Calculated properties

At the LDA level, a neutral As vacancy in Ag3As in P63cm (24-atom cell, Ag-rich) (remark: doubtful: it includes the strain energy of another functional's geometry) shows an E_f of 1.12 eV.

At the GGA-PBEsol level, an YAlO3(11-20) slab in R-3c (film thickness 10.5 Å) shows a surface formation energy of 1.43 J/m².

At the LDA level, a TiPtSi2(100) slab in Pmn2_1 (film thickness 8.0 Å) (remark: doubtful: it includes the strain energy of another functional's geometry) shows a surface formation energy of 1.46 J/m².

At the non-SCC DFTB+LJ (tight binding) level, a 2D sheet of BN in Fmm2 (layer number N = 1) (remark: doubtful: it includes the strain energy of another functional's geometry) shows a cleavage energy Ecl of 0.55 J/m².

At the GGA-PBE level, the (110) surface of FeCoNi2B2 in Fmm2 (7.3 Å film) shows a surface formation energy of 2.39 J/m².

According to GGA-PBE, a neutral Pd vacancy in C15 Laves phase BaPd2 in Fd-3m (24-atom cell, Pd-rich) (remark: doubtful: it includes the strain energy of another functional's geometry) has an E_f of 1.50 eV.

According to r²SCAN, an In3AlGa2N6(10-10) slab in P31m (film thickness 15.2 Å) (remark: doubtful: it includes the strain energy of another functional's geometry) has a surface formation energy of 1.33 J/m².

At the GGA-PBE level, WNb2VO8 in Pmmm shows a computed band gap Eg of 0.00 eV.